Cd5MgSe6 in P-62m, lattice parameters set to Ca5MgSe6 values / HSE / computed band-gap energy: 0.63 eV